Crystal  Space group  Case  Theory  Remark  Result
clean W(110)  -  bis(ethylcyclopentadienyl)ruthenium adsorbed on a full inhibitor layer of 3-hexyne (bound by hexyne → C6H9* + ½ H2; 3.4 per nm²), 1.48 nm² cell  r2SCAN+rVV10  -  min. d(H···H) between adsorbate and inhibitor 2.18 angstrom; Ru height of the precursor above the pristine layer's top heavy atom 3.2 angstrom; q_Bader of the adsorbed molecule 0.01 e
baddeleyite (O2Zr)  -  Zr self-interstitial (Zr_i), charge +1, spin 1/2, about C1 symmetry, nucleus: Zr with 7 O at 2.13 to 2.29 Å and 1 Zr at 2.76 Å, 2.76 Å from the atom with the most spin  HSE06  -  spin-up minus spin-down electron count in the atom's Voronoi cell 0.295 electrons; site-projected net spin of s character (PAW sphere) 0.025 electrons; integrated p spin density inside the atomic PAW sphere 0.005 electrons; d-orbital spin population in the atom's PAW sphere 0.193 electrons; f-projected spin magnetization within the atom's PAW sphere 0.001 electrons
Ge (Fd-3m) with Al on 0.463% of the Ge sites (2.0×10²⁰ cm⁻³)  -  periodic array of neutral dopants, at the undoped r2SCAN lattice, no spin-orbit coupling, conduction band edge taken at L  r2SCAN  not checked against measurements  energy of the zone-centre electron valley measured from the conduction-band edge, without doping -0.062 eV; doping-induced shift of the Γ valley relative to the conduction band edge 0.011 eV; position of the conduction band's Δ minimum (k = 0.81 ΓX) with respect to Ec before doping 0.346 eV; doped-minus-undoped energy of the conduction valley at fraction 0.81 along Γ–X, each referenced to its own band edge -0.008 eV
Σ9 (114)[1-10] symmetric tilt grain boundary in bcc Mo  -  pulled along its normal at 0 K with the lateral lattice held, 36-site bicrystal 4.5 Å across at its narrowest with boundaries 14 Å apart, 520 eV cutoff, strain counted from the clean bicrystal's length  r2SCAN  -  distance between the Mo-Mo neighbours that the load stretches most (at the highest stress) 3.89 Å; radius of the largest void, to the nearest nucleus (at the highest stress) 2.4 Å; largest lateral slip between neighbouring atoms (at the highest stress) 0.2 Å
underdense amorphous InGaZnO4 of density 5.53 g/cm³  -  O atom (bonded to 1 Ga and 2 Zn at 1.84 to 1.93 Å), defect-free, quenched sample 5  LAK on r2SCAN geometries  such values missed their lab check; a learned potential made the glass  ¹⁷O C_Q 4.85 MHz
Al(N(CH3)2)I2 on the Al-terminated Al3Ti(110) surface  -  -  rev-vdW-DF2  -  ΔZPE_ads 0.02 eV; net QTAIM charge on the adsorbate -1.10 e; adsorption-induced work function change at a coverage of one adsorbate per 1.4 nm² 0.10 eV; highest-frequency harmonic mode of the adsorbate 3002 1/cm
Ni adatom on free-standing 1L 1H-WS2 with one top-face S atom exchanged for O  -  where it lands from above, in a periodic sheet of 81 atoms  r2SCAN+rVV10  -  HOMO energy referenced to vacuum at the atom-bearing face -5.26 eV; lowest unoccupied molecular orbital (LUMO) energy with respect to the vacuum on the atom's side of the sheet -3.87 eV
Hf0.5Zr0.5O2:Y (Pca2₁, 18.8% cation-site substitution, 4.69% of O sites vacant for charge balance)  -  stress-free, one quasi-random Hf13Zr13Y6O61 cell  r2SCAN+rVV10  the polar phase is strongly distorted; a more distorted form of the stress-free polar phase is lower  unit-cell parameter a 5.241 angstrom; cell parameter b 5.123 angstrom; lattice constant c 5.127 angstrom
orthorhombic ordered Hf0.5Zr0.5O2  Cmmm  substitutional P on the O site (P_O), on the 4g site with 1 Hf + 2 Zr neighbours at a mean 2.10 Å  r2SCAN with HSE06 band edges  this method missed its lab check on levels  E_ZPL (hole capture, initial charge -1) 2.76 eV; Franck–Condon shift for hole capture at charge -1 1.02 eV; mean energy of the phonons coupled to hole capture by a centre of charge -1 51 meV; lower bound on the Huang–Rhys factor S for hole capture in charge state -1 19.9; classical energy barrier for hole capture by multiphonon emission at charge -1 0.74 eV; 300 K emission peak width (FWHM) for capture of a VBM hole by the -1 charge state 0.62 eV
the 180° domain wall on (10-10) in R3c LiNbO3  -  the X wall, at -2% biaxial strain across the polar axis  PBEsol  not checked against measurements  domain-wall energy 174.8 mJ/m²; domain-wall migration barrier per unit area 27.2 mJ/m²; polarisation change across the domain wall 169.0 μC cm⁻²
monoclinic Ga2O3  -  vacancy-assisted diffusion of substitutional Zr on Ga sites, path: the lowest for long-range travel along one line, charge -2  r2SCAN  depends on the cell's size; a rival form or path lies close; not checked against measurements  migration barrier at a hydrostatic volumetric strain of -1.5% 2.186 eV; migration barrier at a hydrostatic volumetric strain of +1.5% 2.149 eV; Em at -2% biaxial (001) in-plane strain 1.875 eV; Em at +2% biaxial (001) in-plane strain 2.407 eV; migration energy at -1% strain under uniaxial stress along [100] 2.072 eV; migration energy at +1% strain under uniaxial stress along [100] 2.265 eV
gas-phase reaction Ti(iBu)(OMe)3 → Ti(OMe)3 + iBu  -  -  PBE0-D3(BJ)  -  DH_298 (bond dissociation enthalpy) 217.4 kJ/mol; reaction entropy at a temperature of 298 K and a pressure of 1 bar 230 J/(mol K)
amorphous HfO2 with 6.7 OH per nm²  -  reaction O-H* + HfCp(NMe2)3 → O-Hf(C5H5)(NMe2)2* + HNMe2 (HfCp(NMe2)3 = (cyclopentadienyl)tris(dimethylamido)hafnium) at a full inhibitor layer of 1,3-dimethylimidazol-2-ylidene (bound by IMe + H* → C5H9N2*; 0.8 per nm²), 1.19 nm² cell, gas at 10 Pa  transition-state theory on optB88-vdW//r2SCAN+rVV10  not checked against measurements; from a constrained structure, not a true saddle; one patch of a glass that a learned potential made; the rate leaves out the wait in a deeper state, so may be far too fast; the top may be a constrained point on the way into the layer; with estimated vibrations  Arrhenius activation energy for reaction from the adsorbed state (250 °C) 0.36 eV; base-10 logarithm of the unimolecular rate constant from the adsorbed state in s⁻¹ at 250 °C 9.6; base-10 logarithm of the reverse rate coefficient in s⁻¹ at 250 °C 0.0; log10 of the reaction probability at 250 °C -1.8
amorphous In-Ga oxide (In:Ga = 1:1)  -  In atom (bonded to 5 O; 3.44 Å from the defect) at an O vacancy holding two H (charge 0; as two H on metals; the missing O was bonded to 1 In and 2 Ga; nearest metals Ga at 1.9 Å, Ga at 2.0 Å, In at 2.2 Å, In at 3.2 Å and Ga at 3.2 Å)  r2SCAN  such values missed their lab check, which had only other elements; a learned potential made the glass  C_Q(¹¹⁵In) -250 MHz; ηQ 0.41
HNMe2 adsorbed on bare Si(100), with buckled dimers (p(2×2))  -  coverage 0.85 per nm², intact  RPA+rSE@PBEsol//r2SCAN+rVV10  the same calculation in CCSD(T)-corrected RPA+rSE missed its lab check  adsorption energy (negative if bound) -1.95 eV
SiHMe3 adsorbed on amorphous Al2O3 with 7.2 OH per nm²  -  coverage 0.90 per nm², intact  r2SCAN+rVV10  one small patch, and a learned potential made the glass; the surface is metastable, as it has a lower form  surface deformation energy 0.03 eV; adsorbate deformation energy 0.04 eV; interaction term of the adsorption energy, with adsorbate and surface in their deformed geometries -0.66 eV; Ec^nl contribution to E_ads -0.36 eV